We ran transition-state theory on r²SCAN+rVV10 on the reaction [C4H10O3Si]* + Ru(tmm)(CO)3 → [C4H10O3Si]Ru(tmm)(CO)2* + CO (Ru(tmm)(CO)3 = tricarbonyl(trimethylenemethane)ruthenium) at a full inhibitor layer of butyltrihydroxysilane (bound by Si(nBu)(OH)3 → SiC4H11O3* + ½ H2; 5.1 per nm²), less one molecule per cell, on bare Ru(0001) surface (1.57 nm² supercell, gas pressure 10 Pa) (remark: not checked against measurements; the reference layer relaxed to a lower form; with estimated vibrations) and found that its log10 of the net rate per site in s⁻¹, ignoring competing reactions (150 °C) is -19.2, its log10 of the net rate per site in s⁻¹, ignoring competing reactions (250 °C) is -15.7 and its log10 of the net rate per site in s⁻¹, ignoring competing reactions (350 °C) is -13.4.
We ran transition-state theory on optB88-vdW//r²SCAN+rVV10 on the reaction CoCp2 → Co(C5H5)* + C5H5* (CoCp2 = bis(cyclopentadienyl)cobalt) at a full inhibitor layer of butanethiol (bound by BuSH → C4H9S* + ½ H2; 6.1 per nm²) on bare Co(0001) surface (1.47 nm² supercell, gas pressure 10 Pa) (remark: not checked against measurements; a surface atom is drawn up, over an unknown barrier; from a constrained structure, not a true saddle; its electronic state is in doubt; the final products' energy is unknown; with estimated vibrations) and found that its log10 of the net rate per site in s⁻¹, ignoring competing reactions (150 °C) is -50.7, its log10 of the net rate per site in s⁻¹, ignoring competing reactions (250 °C) is -41.3 and its log10 of the net rate per site in s⁻¹, ignoring competing reactions (350 °C) is -34.9.